First-principles data

PET-OMat-S (machine-learned potential) run on NbPdZn2 (P4/mmm, #123) (remark: without LO-TO splitting) finished: highest optical phonon frequency at Γ = 214 cm⁻¹
MACE-MPA-0 (machine-learned potential) run on In2NBi (P4/nmm, #129) (remark: without LO-TO splitting) finished: highest optical phonon frequency at Γ = 348 cm⁻¹